Computed values

Formula & Functional & Density of electronic states g(E) within roughly 0.2 eV on either side of the Fermi level [states/eV per atom] & ⟨v$_F$⟩ [10⁵ m/s] \\
\hline
δ-AuSn & revPBE & 0.326 & 11.53 \\